{"compound": "Fe5Ni6Al", "space_group": "Immm", "method": "r2SCAN", "remark": "doubtful: it includes the strain energy of another functional's geometry", "energy of formation [eV/atom]": -0.2}
{"compound": "Sn3Sc6Te11Se", "space_group": "Cm", "method": "rev-vdW-DF2", "calculated smallest direct gap [eV]": 0.646}
{"compound": "KMn4As3", "space_group": "P4/mmm", "method": "optPBE-vdW", "remark": "doubtful: it relaxed to a cell whose proportions differ from the given one's by over 8%", "density of states within about 0.2 eV of the Fermi level [states/eV per atom]": 0.611, "spin polarisation near the Fermi level [%]": -26.55, "largest spin moment on one atom [μB]": 2.367}
{"compound": "Tl2LiAlH6", "space_group": "Fm-3m", "method": "HSE06+BSE", "median energy of the optical transitions [eV]": 4.481}
{"compound": "K2LiNiF6", "space_group": "Fm-3m", "method": "r2SCAN", "calculated gap between filled and empty bands at the mesh's k-points, which can be wider than the band gap (0 if under 0.1 eV) [eV]": 0.00}
{"compound": "NbNiMo4", "space_group": "Cmmm", "system": "on the lattice of NbWMo4", "method": "r2SCAN", "density of states within about 0.2 eV of the Fermi level [states/eV per atom]": 1.169, "shear modulus (Hill average) [GPa]": 59.79, "Young's modulus (Hill average) [GPa]": 162.1, "Poisson's ratio (Hill average)": 0.355, "longitudinal speed of sound in a polycrystal [km/s]": 5.364, "transverse speed of sound in a polycrystal [km/s]": 2.542}
{"compound": "Sc4Pt2PdLi", "space_group": "R-3m", "method": "PET-OMat-S (machine-learned potential)", "volume [Å³/atom]": 18}
{"compound": "Ba3P2O2Se6", "space_group": "P-3m1", "method": "MACE-MPA-0 (machine-learned potential)", "elastic constant C11 [GPa]": 28.41, "elastic constant C12 [GPa]": 27.97, "elastic constant C13 [GPa]": 22.69, "elastic constant C33 [GPa]": 72.29, "elastic constant C44 [GPa]": 11.90}
{"compound": "C10H8Br2F2N2Pt", "space_group": "P-1", "system": "at 0.5 GPa", "method": "rVV10", "calculated smallest direct gap [eV]": 2.037}
{"compound": "FeCo2Sn", "space_group": "P4/mmm", "system": "+1.6% biaxial strain in the (001) plane, other dimensions held", "method": "MACE-MPA-0 (machine-learned potential)", "energy relative to the unstrained cell [meV/atom]": 7.698, "mean in-plane stress, positive in tension [GPa]": 5.541}
{"compound": "ordered Zr0.5Ti0.5AsSe", "space_group": "C2/m", "method": "PET-OMAD-S (machine-learned potential)", "energy of formation [eV/atom]": -1.0}
{"compound": "GeSn6C", "space_group": "Amm2", "method": "HSE06", "remark": "doubtful: it includes the strain energy of another functional's geometry", "energy of formation [eV/atom]": 0.5}
{"compound": "Sn4SbAs2", "space_group": "P1", "method": "HSE06", "remark": "doubtful: it includes the strain energy of another functional's geometry", "energy of formation [eV/atom]": 0.0}
{"compound": "LuCuO2", "space_group": "P63/mmc", "method": "HSE06", "calculated band gap [eV]": 4.0}
{"compound": "GaB3N2P2", "system": "atomically thin sheet", "method": "HSEsol", "calculated smallest direct gap [eV]": 3.093}
{"compound": "Cu4BeZnGe2Se6Te2", "space_group": "Pm", "system": "+1.6% biaxial strain in the (001) plane", "method": "HSE06", "calculated smallest direct gap [eV]": 0.435}
{"compound": "Ni3Ag2PtCu9", "space_group": "Cm", "method": "HISS", "density of states within about 0.4 eV of the Fermi level [states/eV per atom]": 0.223, "spin polarisation near the Fermi level [%]": -3.69, "largest spin moment on one atom [μB]": 0.984}
{"compound": "V6MnCo", "space_group": "Cmmm", "system": "at 7.5 GPa", "method": "HSE06", "density of states within about 0.4 eV of the Fermi level [states/eV per atom]": 0.609}
{"compound": "RhPdIn2", "space_group": "P4/mmm", "system": "started as P4/mmm (form 2)", "method": "PBEsol", "energy of formation [eV/atom]": -0.5}
{"compound": "Cd3MnS2Se2", "space_group": "R-3m", "method": "PBEsol", "volume [Å³/atom]": 20}
{"compound": "Hf2NbSe2Te4", "space_group": "P3m1", "method": "MN12-SX", "calculated band gap [eV]": 0.0}
{"compound": "antifluorite Rb2O", "method": "HSE06", "calculated smallest direct gap [eV]": 3.296}
{"compound": "La2Y2Ge2O", "space_group": "I4/mmm", "method": "HSE06", "calculated band gap [eV]": 0.0}
{"compound": "TeO3", "space_group": "Ama2", "method": "r²SCAN+D3(BJ)", "mean electron mass [m_e]": 0.47}
{"compound": "InGeP", "space_group": "P3m1", "method": "HSE06", "calculated smallest direct gap [eV]": 0.715, "median energy of the optical transitions [eV]": 4.170}
{"compound": "NaBaCdSb", "space_group": "P-43m", "method": "r2SCAN", "calculated band gap [eV]": 0.0}
{"compound": "ordered TaRhGa0.5Al0.5", "space_group": "P-6m2", "method": "MACE-MPA-0 (machine-learned potential)", "energy of formation [eV/atom]": -0.5}
{"compound": "Al8P2As4BiSb", "space_group": "I-42m", "method": "mBEEF", "remark": "doubtful", "hole mass (harmonic mean over directions) [m_e]": 0.395}
{"compound": "SrNiRuGe2", "space_group": "I-4m2", "system": "-1.6% biaxial strain in the (100) plane", "method": "r2SCAN", "volume [Å³/atom]": 18}
{"compound": "CaC2", "space_group": "I4/mmm", "system": "-2.4% biaxial strain in the (110) plane", "method": "PBE0", "calculated smallest direct gap [eV]": 4.208}
{"compound": "Sc2Re2BC2", "space_group": "P1", "method": "PBEsol", "energy of formation [eV/atom]": -0.4}
{"compound": "ZrGe2", "space_group": "P6222", "method": "MS1", "energy of formation [eV/atom]": -0.6}